amorphous oxide of Ga and Zn in the atomic ratio 1:1, O atom (bonded to 2 Ga and 1 Zn; 2.28 Å from the defect) at interstitial H (charge +1; as a hydroxyl; nearest metals Ga at 2.4 Å, Ga at 2.4 Å, Ga at 2.9 Å, Ga at 3.1 Å and Ga at 3.7 Å)
functional: r2SCAN meta-GGA
remark: not checked against measurements; a learned potential made the glass; without the cell's charged background, about 0.2 eV higher per unit of positive charge; with the core hole its sign may differ
ΔEB(O 1s, initial state) with respect to the pristine-film O average: 0.12 eV
initial-state contribution to the O 1s binding energy shift, referenced to the same atom with no defect present: 0.11 eV

amorphous InGaZnO4 (cooled at 270 K/ps), O atom (bonded to 1 In, 1 Ga and 2 Zn; 2.73 Å from the defect) at interstitial H (charge -1; as a hydroxyl; nearest metals Zn at 2.3 Å, In at 2.5 Å, In at 2.6 Å, In at 2.7 Å and In at 2.9 Å)
functional: r2SCAN meta-GGA
remark: not checked against measurements; a learned potential made the glass; metals trap two of the electrons, and in HSE06 such forms are almost never as stable as charge +1; without the cell's charged background, about 0.2 eV higher per unit of positive charge; with the core hole its sign may differ
ΔEB(O 1s, initial state) with respect to the pristine-film O average: 0.11 eV
initial-state contribution to the O 1s binding energy shift, referenced to the same atom with no defect present: -0.13 eV

amorphous In-Ga-Zn oxide (In:Ga:Zn = 1:3:2), O atom (bonded to 1 In and 2 Ga; 3.39 Å from the defect) at an O vacancy holding one H (charge -1; as H on metal; the missing O was bonded to 2 In, 1 Ga and 1 Zn; nearest metals Ga at 1.8 Å, In at 1.9 Å, Zn at 2.6 Å, In at 3.0 Å and Ga at 3.6 Å)
functional: r2SCAN meta-GGA
remark: not checked against measurements; a learned potential made the glass; it may ionize in a larger cell; metals trap two of the electrons, and in HSE06 such forms are almost never as stable as charge +1; without the cell's charged background, about 0.2 eV higher per unit of positive charge; with the core hole its sign may differ
ΔEB(O 1s, initial state) with respect to the pristine-film O average: -0.23 eV
initial-state contribution to the O 1s binding energy shift, referenced to the same atom with no defect present: -0.01 eV

a-In–Ga–Zn–O with cation ratio In:Ga:Zn = 1:2:1, O atom (neighbours Ga at 1.89 Å (which has 4 O), Zn at 1.97 Å (4 O), Zn at 2.06 Å (4 O), In at 2.15 Å (5 O)), defect-free, melt-quenched sample 2
functional: r2SCAN meta-GGA
remark: not checked against measurements; a learned potential made the glass
ΔEB(O 1s, initial state) with respect to the pristine-film O average: 0.66 eV

a-In–Ga–Zn–O with cation ratio In:Ga:Zn = 4:2:3, O atom (bonded to 2 In and 1 Ga; to 2 In, 1 Ga and 1 Zn without the defect; 2.27 Å from the defect) at an O vacancy (charge +2; the missing O was bonded to 2 In, 1 Ga and 1 Zn; nearest metals Zn at 2.0 Å, In at 2.3 Å, In at 2.4 Å, Ga at 2.5 Å and Ga at 2.7 Å)
functional: r2SCAN meta-GGA
remark: not checked against measurements; a learned potential made the glass; without the cell's charged background, about 0.2 eV higher per unit of positive charge; with the core hole its sign may differ
ΔEB(O 1s, initial state) with respect to the pristine-film O average: 0.11 eV
initial-state contribution to the O 1s binding energy shift, referenced to the same atom with no defect present: -0.18 eV

a-In–Ga–Zn–O with cation ratio In:Ga:Zn = 2:2:1, O atom (bonded to 2 In and 2 Ga; 3.41 Å from the defect) at interstitial H (charge -1; as a hydroxyl; nearest metals Ga at 2.5 Å, In at 2.7 Å, Ga at 3.2 Å, In at 3.2 Å and Ga at 3.5 Å)
functional: r2SCAN meta-GGA
remark: not checked against measurements; a learned potential made the glass; it may ionize in a larger cell; metals trap two of the electrons, and in HSE06 such forms are almost never as stable as charge +1; includes a lasting rearrangement of the glass; without the cell's charged background, about 0.2 eV higher per unit of positive charge; with the core hole its sign may differ
ΔEB(O 1s, initial state) with respect to the pristine-film O average: 0.60 eV
initial-state contribution to the O 1s binding energy shift, referenced to the same atom with no defect present: -0.10 eV

amorphous In-Ga-Zn oxide (In:Ga:Zn = 5:1:6), O atom (neighbours Zn at 1.96 Å (which has 5 O), Zn at 2.05 Å (4 O), In at 2.16 Å (6 O), In at 2.24 Å (5 O)), defect-free, quenched sample 1
functional: r2SCAN meta-GGA
remark: not checked against measurements; a learned potential made the glass
ΔEB(O 1s, initial state) with respect to the pristine-film O average: -0.12 eV

amorphous In2O3, O atom (bonded to 4 In; 3.80 Å from the defect) at interstitial H (charge -1; as H on metal; nearest metals In at 2.0 Å, In at 2.0 Å, In at 2.6 Å, In at 2.8 Å and In at 3.4 Å)
functional: r2SCAN meta-GGA
remark: not checked against measurements; a learned potential made the glass; usually not the lowest form at this charge; without the cell's charged background, about 0.2 eV higher per unit of positive charge; with the core hole its sign may differ
ΔEB(O 1s, initial state) with respect to the pristine-film O average: 0.19 eV
initial-state contribution to the O 1s binding energy shift, referenced to the same atom with no defect present: 0.14 eV

amorphous In-Ga-Zn oxide (In:Ga:Zn = 3:1:2), O atom (bonded to 1 In, 1 Ga and 2 Zn; 3.49 Å from the defect) at interstitial H (charge -1; as H on metal; nearest metals Ga at 1.6 Å, In at 2.2 Å, Zn at 3.2 Å, Zn at 3.3 Å and Zn at 3.3 Å)
functional: r2SCAN meta-GGA
remark: not checked against measurements; a learned potential made the glass; usually not the lowest form at this charge; without the cell's charged background, about 0.2 eV higher per unit of positive charge; with the core hole its sign may differ
ΔEB(O 1s, initial state) with respect to the pristine-film O average: -0.07 eV
initial-state contribution to the O 1s binding energy shift, referenced to the same atom with no defect present: -0.09 eV

amorphous oxide of In and Zn in the atomic ratio 1:5, O atom (bonded to 4 Zn; 3.11 Å from the defect) at an O vacancy (charge 0; the missing O was bonded to 1 In and 3 Zn; nearest metals Zn at 1.7 Å, Zn at 1.8 Å, Zn at 2.1 Å, In at 2.2 Å and Zn at 2.9 Å)
functional: r2SCAN meta-GGA
remark: not checked against measurements; a learned potential made the glass; it may ionize in a larger cell; with the core hole its sign may differ
ΔEB(O 1s, initial state) with respect to the pristine-film O average: 0.47 eV
initial-state contribution to the O 1s binding energy shift, referenced to the same atom with no defect present: -0.01 eV

non-crystalline Ga2O3, O atom (bonded to 3 Ga; 3.64 Å from the defect) at interstitial H (charge -1; as a hydroxyl; nearest metals Ga at 2.4 Å, Ga at 2.7 Å, Ga at 2.8 Å, Ga at 2.9 Å and Ga at 3.1 Å)
functional: r2SCAN meta-GGA
remark: not checked against measurements; a learned potential made the glass; metals trap two of the electrons, and in HSE06 such forms are almost never as stable as charge +1; without the cell's charged background, about 0.2 eV higher per unit of positive charge; with the core hole its sign may differ
ΔEB(O 1s, initial state) with respect to the pristine-film O average: 0.29 eV
initial-state contribution to the O 1s binding energy shift, referenced to the same atom with no defect present: 0.15 eV

amorphous Ga-Zn oxide (Ga:Zn = 1:2), O atom (bonded to 1 Ga and 2 Zn; 2.77 Å from the defect) at interstitial H (charge -1; as H on metal; nearest metals Zn at 1.6 Å, Zn at 1.7 Å, Zn at 2.9 Å, Ga at 3.0 Å and Zn at 3.2 Å)
functional: r2SCAN meta-GGA
remark: not checked against measurements; a learned potential made the glass; usually not the lowest form at this charge; without the cell's charged background, about 0.2 eV higher per unit of positive charge; with the core hole its sign may differ
ΔEB(O 1s, initial state) with respect to the pristine-film O average: -0.41 eV
initial-state contribution to the O 1s binding energy shift, referenced to the same atom with no defect present: -0.23 eV

a-In–Ga–Zn–O with cation ratio In:Ga:Zn = 2:1:2, O atom (bonded to 2 Ga and 1 Zn; 3.61 Å from the defect) at an O vacancy (charge +2; the missing O was bonded to 1 In and 2 Ga; nearest metals Ga at 2.6 Å, In at 2.7 Å, Ga at 2.8 Å, Zn at 3.3 Å and Ga at 3.3 Å)
functional: r2SCAN meta-GGA
remark: not checked against measurements; a learned potential made the glass; without the cell's charged background, about 0.2 eV higher per unit of positive charge; with the core hole its sign may differ
ΔEB(O 1s, initial state) with respect to the pristine-film O average: -0.03 eV
initial-state contribution to the O 1s binding energy shift, referenced to the same atom with no defect present: 0.32 eV

a-In–Ga–Zn–O with cation ratio In:Ga:Zn = 1:1:2, O atom (bonded to 1 In, 1 Ga and 3 Zn; to 1 In, 1 Ga and 2 Zn without the defect; 2.91 Å from the defect) at an O vacancy (charge 0; the missing O was bonded to 1 In, 1 Ga and 2 Zn; nearest metals Ga at 1.7 Å, Zn at 1.7 Å, In at 1.8 Å, Zn at 2.3 Å and In at 3.4 Å)
functional: r2SCAN meta-GGA
remark: not checked against measurements; a learned potential made the glass; with the core hole its sign may differ
ΔEB(O 1s, initial state) with respect to the pristine-film O average: -0.27 eV
initial-state contribution to the O 1s binding energy shift, referenced to the same atom with no defect present: -0.10 eV

a-In–Ga–Zn–O with cation ratio In:Ga:Zn = 1:3:6, O atom (neighbours Zn at 1.88 Å (which has 3 O), Zn at 1.97 Å (4 O), Zn at 1.99 Å (4 O), In at 2.25 Å (6 O); 3.62 Å from the defect) at an O vacancy holding one H (charge -1; as H on metal; the missing O was bonded to 1 In and 2 Zn; nearest metals Zn at 1.8 Å, In at 2.1 Å, Zn at 2.8 Å, Zn at 2.8 Å and Zn at 3.0 Å)
functional: r2SCAN meta-GGA
remark: not checked against measurements; a learned potential made the glass; it may ionize in a larger cell; metals trap two of the electrons, and in HSE06 such forms are almost never as stable as charge +1; without the cell's charged background, about 0.2 eV higher per unit of positive charge; with the core hole its sign may differ
ΔEB(O 1s, initial state) with respect to the pristine-film O average: -0.36 eV
initial-state contribution to the O 1s binding energy shift, referenced to the same atom with no defect present: -0.55 eV

a-Hf0.5Zr0.5O2 on a-SiO2, model's only O atom bonded to one Hf and one Zr in the amorphous Hf0.5Zr0.5O2 in a stack
functional: PBEsol on HSE06 geometries
remark: atoms' shifts narrowly missed their lab check; one small model of the interface
oxygen 1s core-level binding-energy shift (initial state) from the average over the amorphous Hf0.5Zr0.5O2 interior: -0.57 eV

a-In–Ga–Zn–O with cation ratio In:Ga:Zn = 2:1:3, O atom (bonded to 2 In and 2 Zn; 2.66 Å from the defect) at an O vacancy (charge +2; the missing O was bonded to 1 In, 1 Ga and 2 Zn; nearest metals Zn at 2.1 Å, Zn at 2.2 Å, In at 2.4 Å, Ga at 2.5 Å and In at 3.0 Å)
functional: r2SCAN meta-GGA
remark: not checked against measurements; a learned potential made the glass; without the cell's charged background, about 0.2 eV higher per unit of positive charge; with the core hole its sign may differ
ΔEB(O 1s, initial state) with respect to the pristine-film O average: 0.12 eV
initial-state contribution to the O 1s binding energy shift, referenced to the same atom with no defect present: 0.33 eV

a-In–Ga–Zn–O with cation ratio In:Ga:Zn = 10:1:1, O atom (bonded to 3 In; 3.67 Å from the defect) at interstitial H (charge +1; as a hydroxyl; nearest metals Zn at 2.2 Å, In at 2.6 Å, In at 2.7 Å, In at 2.8 Å and In at 2.9 Å)
functional: r2SCAN meta-GGA
remark: not checked against measurements; a learned potential made the glass; without the cell's charged background, about 0.2 eV higher per unit of positive charge; with the core hole its sign may differ
ΔEB(O 1s, initial state) with respect to the pristine-film O average: -0.10 eV
initial-state contribution to the O 1s binding energy shift, referenced to the same atom with no defect present: -0.02 eV